DFT results

SCAN run on ordered In0.5Ga0.5AlO3 [R3, rhombohedral], +2.4% biaxial strain in the (0001) plane finished: calculated direct band gap = 3.283 eV